the reaction Al(CH3)2(Cp)* → Al(CH3)2* + (Cp)* on Al/Cu-terminated θ-CuAl2(101) was studied in optB88-vdW//rev-vdW-DF2 (remark: the same calculation in rev-vdW-DF2 missed its lab check), where its activation barrier from the adsorbed reactant equals 0.37 eV and its energy of the transition state relative to the gas-phase reactant equals -0.93 eV.
H<sub>2</sub>O* dissociation to OH* and H* on the Mo(110) surface with 2.3 preadsorbed EtCp ligands per nm² (surface cell area 1.75 nm²) was studied in RPBE//rev-vdW-DF2 (remark: the reactant is unbound in this method, so this means little), where its activation barrier from the adsorbed reactant equals 0.35 eV.
the reaction SiH2Cl2* → SiH2Cl* + Cl* on Si-terminated CoSi2(111) precovered with 3.4 (EtCp) per nm² (1.49 nm² cell) was studied in optB88-vdW//rev-vdW-DF2 (remark: the same calculation in rev-vdW-DF2 missed its lab check on clean surfaces' barriers; the layer has a lower arrangement that the search missed; only an estimate, as no saddle converged), where its activation barrier from the adsorbed reactant equals 2.20 eV and its energy of the transition state relative to the gas-phase reactant equals 1.66 eV.
CH<sub>3</sub>O(a) → HCHO(a) + H(a) on the Al-terminated (100) face of NiAl was studied in rev-vdW-DF2 (remark: this method missed its lab check), where its activation barrier from the adsorbed reactant equals 1.36 eV.